First-principles data

HSE06 hybrid DFT predicts that interstitial O near the Al2O3/GaN(0001) interface (3.1 Å into the amorphous Al2O3 from interface 1, the Ga face, (0001), of GaN against Al2O3, bonded to 2 Al + 1 O at charge 0, bonded to 3 Al at charge -2) (remark: one site in one model; a metastable level; this method missed its lab check; includes rebonding) has a vertical level above valence band of GaN (charge -1 to -2) of 3.00 eV, a relaxation energy after the vertical transition (charge -1 to -2) of 2.21 eV and a mass-weighted displacement ΔQ between the charge states (-1/-2) of 8.3 amu^½ Å.
HSE06 hybrid DFT gives interstitial H near the SiO2/GaN(1-100) interface (5.7 Å into the GaN from interface 1, bonded to 1 Ga + 1 N at charge +1, bonded to 3 Ga at charge -1) (remark: one site in one model; a metastable level; the H stays a proton, with its electrons on the stack's own atoms; this method missed its lab check; includes rebonding) a vertical level above valence band of GaN (charge -1 to 0) of 1.10 eV, a relaxation energy after the vertical transition (charge -1 to 0) of 1.09 eV and a mass-weighted displacement ΔQ between the charge states (0/-1) of 6.5 amu^½ Å.
HSE06 hybrid DFT gives a near-interface V_N in a pseudomorphic Al0.25Ga0.75N/GaN(0001) heterostructure (4.2 Å into the GaN from interface 1 (Ga-face (0001) GaN against Al0.25Ga0.75N), site bonded to 4 Ga) (remark: one site in one model; this method missed its lab check) a vertical level above valence band of GaN (charge 0 to -1) of 3.86 eV, a relaxation energy after the vertical transition (charge 0 to -1) of 0.70 eV, a vertical level above valence band of GaN (charge -1 to 0) of 2.40 eV, a relaxation energy after the vertical transition (charge -1 to 0) of 0.76 eV and a mass-weighted displacement ΔQ between the charge states (0/-1) of 3.0 amu^½ Å.
HSE06 hybrid DFT gives a near-interface N dangling bond with three Ga back bonds for Si3N4 on polar-oriented GaN (1.0 Å from the Si3N4/N-face GaN(000-1) interface (interface 2), on the GaN side) (remark: one site in one model; this method failed its lab check on Si and SiC) a vertical level above valence band of GaN (charge 0 to -1) of 2.06 eV, a relaxation energy after the vertical transition (charge 0 to -1) of 0.74 eV, a vertical level above valence band of GaN (charge -1 to 0) of 0.67 eV, a relaxation energy after the vertical transition (charge -1 to 0) of 0.66 eV and a mass-weighted displacement ΔQ between the charge states (0/-1) of 2.0 amu^½ Å.
HSE06 hybrid DFT predicts that a near-interface V_N in a pseudomorphic Al0.5Ga0.5N/GaN(0001) heterostructure (6.2 Å into GaN from interface 2, N-face GaN (000-1) / Al0.5Ga0.5N, 4-fold Ga coordination) (remark: one site in one model; this method missed its lab check) has a vertical level above valence band of GaN (charge +1 to 0) of 3.73 eV, a relaxation energy after the vertical transition (charge +1 to 0) of 0.61 eV, a vertical level above valence band of GaN (charge 0 to +1) of 2.29 eV, a relaxation energy after the vertical transition (charge 0 to +1) of 0.83 eV and a mass-weighted displacement ΔQ between the charge states (+1/0) of 3.3 amu^½ Å.